| compound | symmetry | functional | density of states within about 0.2 eV of the Fermi level [states/eV per atom] | mean Fermi velocity [10⁵ m/s] |
|---|---|---|---|---|
| L10 ZnPt | P4/mmm | r2SCAN meta-GGA | 0.210 | 11.33 |